According to HSE06 ΔSCF on r²SCAN geometries, an O atom (neighbours Ga at 1.88 Å (which has 3 O), Ga at 1.89 Å (4 O), In at 2.16 Å (5 O); 2.55 Å from the defect) at interstitial H (charge -1; as H on metal; nearest metals Ga at 1.6 Å, In at 2.1 Å, Zn at 2.6 Å, Zn at 3.2 Å and Zn at 3.3 Å) in non-crystalline InGaZnO4 formed by cooling at 3 kelvin per picosecond (remark: not checked against measurements; a learned potential made the glass; usually not the lowest form at this charge; includes a lasting rearrangement of the glass; without the cell's charged background, about 0.2 eV higher per unit of positive charge) has a ΔBE(O 1s) relative to the O mean in the defect-free film of 0.00 eV.